Computed values

Ba3O9Ti2Zr (Amm2), under biaxial strain of +2% in the (001) plane by r2SCAN -> theoretical min. direct gap 2.733 eV